Calculated properties

Formula  Symmetry  System  Functional  Remark  Result
Ru(0001)-(2×2) with 0.25 ML of O in hcp sites  -  C atom (bonded to 3 H and Si; C-Si 1.86 Å; one of 2 alike) of intact adsorbed SiMe3(NEt2), adsorbate coverage of 0.99 per nm²  r2SCAN ΔSCF on r2SCAN+rVV10 geometries  not checked against measurements  initial-state part of the C 1s shift (relative to C bonded to 3 H and Si in gaseous SiMe3(NEt2), after adding the adsorbate-free surface's work function) 1.20 eV
bare Rh(111)  -  C atom (in CH3; bonded to 3 H, and to 2 Rh of the surface; one of 2 alike) of reacted SiMe3(NHSiMe3) (split into C4H13NSi2 (on Rh) and 2 × CH3 (on Rh)), coverage 1.01 per nm²  r2SCAN ΔSCF on r2SCAN+rVV10 geometries  not checked against measurements; other products may be lower  core-level C 1s binding-energy shift (relative to C bonded to 3 H and Si in gaseous SiMe3(NHSiMe3), after adding the adsorbate-free surface's work function) -0.39 eV; initial-state part of the C 1s shift (relative to C bonded to 3 H and Si in gaseous SiMe3(NHSiMe3), after adding the adsorbate-free surface's work function) 2.90 eV; final-state (screening) part of the C 1s shift (relative to C bonded to 3 H and Si in gaseous SiMe3(NHSiMe3), after adding the adsorbate-free surface's work function) -3.29 eV
amorphous gallium zinc oxide with an atomic Ga:Zn ratio of 1:1  -  hydroxyl's O at interstitial H (charge +1)  HSE06 ΔSCF on r2SCAN geometries  a learned potential made the glass; some sites include a lasting rearrangement of the glass  site-to-site variation (1σ) in the O 1s core-level shift across 7 sites 0.43 eV
amorphous InGaZnO4 of low density (5.24 g/cm³)  -  Zn atom (bonded to 4 O; 2.80 Å from the defect) at interstitial H (charge +1; as a hydroxyl; nearest metals Ga at 2.4 Å, Ga at 2.5 Å, Ga at 2.5 Å, Ga at 2.6 Å and Zn at 2.8 Å)  r²SCAN  such values missed their lab check; a learned potential made the glass  ⁶⁷Zn C_Q 49.1 MHz; EFG tensor asymmetry 0.51
gas-phase reaction MnCl → Mn + Cl  -  -  CCSD(T)//PBE0-D3(BJ)  -  bond dissociation enthalpy at 298 K 333.4 kJ/mol
SF₂⁻ + Cl dissociation channel of electron attachment to an isolated SF₂Cl molecule  -  -  B2GP-PLYP-D3(BJ)//ωB97X-D3(BJ)  not checked against measurements  reaction threshold energy from thermochemistry at 0 K -0.54 eV
gaseous TiCl4  -  name: titanium tetrachloride  ωB97X-D3(BJ)  -  stockholder (Hirshfeld) charge on Ti 0.42 e; per-atom Cl Hirshfeld charge -0.10 e
HNMe2 adsorbed on bare α-MoO3(010)  -  undissociated, 0.77 molecules/nm²  rev-vdW-DF2//r2SCAN+rVV10  the gap nearly closes, so it's sensitive to the cell and method  adsorption energy (negative if bound) -0.46 eV
ZnO (P63mc) with Sb on 2.78% of the Zn sites (1.2×10²¹ cm⁻³)  -  periodic array of neutral dopants, at the undoped r2SCAN lattice, site symmetry 3m, no spin-orbit coupling  r²SCAN  the same calculation in HSE06 missed its lab check; another form is close in energy, and other methods may prefer it  calculated change in the gap between the host-like VBM and CBM on doping 0.419 eV
bare Cu(100) following chlorine adsorption, 15.8 × 10¹⁴ cm⁻² Cl added  -  surface unit cell of 1.01 nm²  r2SCAN+rVV10  a rebuilt layer, which a real surface needn't reach; from a provisional projection  ⟨ICOHP⟩ of Cl–Cu bonds, added Cl bound to 3 Cu -1.47 eV; average Cl–Cu ICOBI of added Cl atoms coordinated to 3 Cu 0.20
OH/NH-covered β-Si₃N₄(0001), with 6.0 OH nm⁻² and 6.0 NH nm⁻²  -  reaction OH* + aniline → NHPh* + H2O, 1.50 nm² slab cell, gas phase at 10 Pa  transition-state theory on HSE06-D3(BJ)//r2SCAN+rVV10  not checked against measurements; the slab has a lower form  E_a,des of the gaseous product at 250 °C (Arrhenius) 0.36 eV; 250 °C desorption rate constant of the gaseous product, as log10(k/s⁻¹) 11.7
amorphous In-Ga-Zn oxide (In:Ga:Zn = 1:3:6)  -  Ga atom (bonded to 4 O; 3.81 Å from the defect) at an O vacancy holding one H (charge +1; as H on metal; the missing O was bonded to 1 Ga and 2 Zn; nearest metals Ga at 1.8 Å, Zn at 1.9 Å, Zn at 2.3 Å, Zn at 2.6 Å and Ga at 3.3 Å)  LAK on r2SCAN geometries  such values missed their lab check; a learned potential made the glass  ⁷¹Ga quadrupolar coupling constant C_Q -22.3 MHz
SiF₃CH₃/MoSi₂(110) (tetragonal phase, Mo/Si-terminated)  -  -  rev-vdW-DF2  -  shortest F–Mo bond length between adsorbate and surface 2.54 angstrom; C-H bond length of the adsorbed species 1.10 angstrom; C-Si bond length of the adsorbed species 1.83 angstrom; longest intra-adsorbate Si-F bond length 1.62 angstrom
polar Pca2₁ Hf₀.₅Zr₀.₅O₂ containing Y on 6.25% of cation sites together with compensating O-site vacancies on 1.56% of O sites  -  biaxially strained (0%) (111) film, one Hf₁₅Zr₁₅Y₂O₆₃ special quasi-random supercell, monodomain state, direction 1 the long axis and direction 3 the polar axis, with P measured from fluorite  DFT-LDA  not checked against measurements  C44 85 GPa; C55 85 GPa; C66 121 GPa
a free-standing (-111) film of 6 cation layers cut from monoclinic (P21/c) Hf0.5Zr0.5O2  -  Hf and Zr in alternate planes, bare, doped with 2 Gd for Hf and 1 O vacancy per 44 Å² cell, dopants in the outermost cation layer  r2SCAN on r2SCAN+rVV10 geometries  not checked against measurements  doping reaction energy (reactant: bixbyite Gd₂O₃, by-product: monoclinic HfO₂) -0.384 eV per Gd; vacuum-level step change ΔΔE_vac (doped minus undoped, dopant side minus opposite side) -1.16 eV
dissociative electron attachment to gas-phase CuFCl yielding Cl⁻ and CuF  -  -  r2SCAN-D4//ωB97X-D3(BJ)  not checked against measurements; an electronic state is unsure  reaction threshold energy from thermochemistry at 0 K -0.19 eV
reaction Al(CH3CH(CH2)CH3)2(CH2CHCH2)* → Al(CH3CH(CH2)CH3)2* + CH2CHCH2* on Al/Rh-terminated RhAl(110)  -  -  rev-vdW-DF2  this method missed its lab check; a bond is so stretched that an adsorbate may be little more than its pieces; the barrier may be far too high, as the path may not begin at the reactant's lowest pose; the path may not begin at the reactant's pose; no saddle was found on the path  E_a along the proposed path (from the adsorbed reactant) 0.41 eV
Ba3Ge5  Cmcm  r2SCAN structure, axes b < a < c  r2SCAN + spin-orbit coupling + Boltzmann transport with a constant mean free path  the same calculation in r2SCAN missed its lab check  1/(e·abs(mean R_H)) at 295 K 2.48 ×10²² cm⁻³; Hall mobility at 295 K divided by the mean free path in nm 0.678 cm² V⁻¹ s⁻¹
borophosphosilicate glass with three B and two P to 14 Si (modelled as Si28B6P4O75)  -  reaction Si-O + NH3 → Si-NH2 + H-O of one molecule with one Si-O bond, at one 1.65 Å bond picked for a low product, with the attacked Si bonded to 4 O, and the leaving O to 1 P and 1 Si at an angle of 137° to the bond, with the molecule beside it, before it reacts  r2SCAN+rVV10  the glass is a bond-switching model  q_Bader(attacked Si) 3.27 e; AIM charge on the departing oxygen atom -1.59 e; q_Bader(N of the molecule) -1.37 e; Bader charge q(H) of the transferred atom 0.48 e
anatase TiO₂  #141  Taᵢ defect  DD-RSH-CAM  a lower state may be missing; an unsure finite-size correction; this method missed its lab check on levels  luminescence band width at 300 K for capture of a hole by the defect with charge +4 0.80 eV
amorphous indium gallium oxide with an atomic In:Ga ratio of 3:1  -  Ga atom (neighbours O at 1.81, 1.84 and 1.85 Å; H at 1.58 Å; nearest metal In at 3.01 Å; 1.58 Å from the defect) at an O vacancy holding two H (charge +2; as one H on metal and a hydroxyl; the missing O was bonded to 1 In and 2 Ga; nearest metals Ga at 1.7 Å, Ga at 2.2 Å, In at 2.4 Å, In at 3.2 Å and Ga at 3.4 Å)  r2SCAN ΔSCF  not checked against measurements; a learned potential made the glass; includes a lasting rearrangement of the glass; without the cell's charged background, about 0.2 eV higher per unit of positive charge  XPS chemical shift ΔE_b of the Ga 2p level relative to its mean in the defect-free film 0.24 eV
polar orthorhombic (Pca21) ZrO2 with Si on 6.25% of the cation sites  -  clamped to the polar phase's (001) plane at -1% biaxial strain, in its own lowest orientation, one quasi-random Zr30Si2O64 cell  DFT-LDA  not checked against measurements  calculated energy gap (counting any defect levels) 3.71 eV
CuAu-type InGaAs₂  -  Zrᵢ diffusion, an ordered alloy, path: the lowest for long-range travel within one plane, charge +2  r²SCAN  not checked against measurements  migration barrier at a hydrostatic volumetric strain of -1.5% 1.033 eV; migration barrier at a hydrostatic volumetric strain of +1.5% 1.128 eV; migration barrier E_m (ε_biaxial = -2%, (001) plane) 0.956 eV; migration barrier E_m (ε_biaxial = +2%, (001) plane) 1.158 eV; minimum hopping barrier among orientations at ε = -1%, uniaxial stress σ ∥ [100] (indices of the tetragonal cell) 1.059 eV; minimum hopping barrier among orientations at ε = +1%, uniaxial stress σ ∥ [100] (indices of the tetragonal cell) 1.102 eV
gaseous [InMe2Cl]2  -  -  PBE0-D3(BJ)  -  total dipole moment 0.07 D; highest occupied molecular orbital eigenvalue, ε_HOMO -7.46 eV; calculated E_LUMO − E_HOMO 6.79 eV; ZPE 381.6 kJ/mol; molar entropy under standard conditions of pressure, 298 K 576 J/(mol K); harmonic wavenumber of the most intense infrared absorption 749 cm^-1
dissociation of CH₃OH* into CH₃O* and H* on N-terminated ε-TaN(101̄1)  -  -  harmonic transition-state theory on RPBE//rev-vdW-DF2  -  log10 of the rate constant of the forward reaction in s⁻¹ at 200 °C 10.3; log10 of the rate constant of the forward reaction in s⁻¹ at 300 °C 10.7; log10 of the rate constant of the forward reaction in s⁻¹ at 400 °C 10.9; log10 of the site-normalized backward rate constant in s⁻¹ at unit coverages, 300 °C -2.9; log10 of the reactive sticking coefficient at 300 °C 0.0
the reaction SiH3* → SiH2* + H* on Si/Ti-terminated Ti5Si3(0001)  -  -  optB88-vdW//rev-vdW-DF2  not checked against measurements; the program warned about an electronic state  reaction energy at infinite separation of the adsorbed species -0.61 eV
(2×2)-O_fcc/Ir(111) at θ_O = 0.25  -  surface Ir atom (bonded to H and 9 Ir, and to Si of the adsorbate; 1.1 Å below the adsorbate-free surface's top heavy atom; one of 4 alike) beside reacted Si2H6 (split into HOSi (with O from the slab, on Ir), 4 × H (on Ir) and SiH (on Ir and O)), adsorbate coverage of 0.98 per nm²  r2SCAN on r2SCAN+rVV10 geometries  other products may be lower  Ir Bader charge (ground state) -0.41 e; atoms-in-molecules (AIM) charge on Ir with the core vacancy present and its charge counted -0.53 e; highest minus lowest initial-state Ir 4f7/2 core-level shift (CLS) among like atoms 0.21 eV
0.5 ML O(3-fold hollow)/Mo(110)-(2×1)  -  C atom (in C6H16NSi; bonded to 3 H and C; one of 4 alike) of reacted SiH3(NiPr2) (split into C6H16NSi (on O) and H (on Mo)), adsorbate coverage of 0.89 per nm²  RPBE ΔSCF on r2SCAN+rVV10 geometries  its lab check passed, but had no case like this; other products may be lower; the hole is probably overscreened in this small cell  E_B(C 1s) (E_F = 0, calibrated to one experimental line) 285.37 eV
gas-phase reaction B(SiH3)3 → B(SiH3)2 + SiH3  -  -  a collision-limit estimate on ωB97M-V//PBE0-D3(BJ)  not checked against measurements  upper bound on log10(k∞/s⁻¹) at 200 °C -19.9; upper bound on log10(k∞/s⁻¹) at 300 °C -13.3; upper bound on log10(k∞/s⁻¹) at 400 °C -8.7
intermetallic AuAl  #11  exchange of a host Au atom with a neighboring Au vacancy, jump between equivalent 2e Au sites (nearest neighbor Al at 2.61 Å), distance 3.43 Å, vector (0, -1, 0) in fractional coordinates, β = 92°  GGA-PBEsol  not checked against measurements; may depend on the cell's size  energy barrier E_b 1.46 eV
amorphous HfO₂ surface with an OH density of 6.7 nm⁻²  -  reaction C11H19O2* + H* → Hthd at a full inhibitor layer of 2,2,6,6-tetramethyl-3,5-heptanedione (enol) (bound by Hthd + OH* → C11H19O2* + H2O; 1.7 per nm²), 1.19 nm² surface unit cell  transition-state theory on HSE06-D3(BJ)//r2SCAN+rVV10  r2SCAN+rVV10 missed its lab check on layers' densities and losses; one patch of a glass that a learned potential made  Arrhenius activation energy for the forward reaction (250 °C) 1.27 eV; log10 of the forward rate constant in s⁻¹ at 250 °C 0.7; log10 of the backward rate constant (s⁻¹) at 250 °C 10.7; E_a,des of the gaseous product at 250 °C (Arrhenius) 0.80 eV; 250 °C desorption rate constant of the gaseous product, as log10(k/s⁻¹) 10.9
A15 Nb₃Bi  -  r2SCAN-relaxed structure  r2SCAN + Boltzmann transport with a constant mean free path  this method missed its lab check; the mean Hall coefficient's sign depends on the scattering that is assumed; the bands' parts of the mean Hall coefficient nearly cancel, so unequal scattering could change even its sign  weak-field ordinary Hall coefficient at 295 K 5.81 ×10⁻¹⁰ m³/C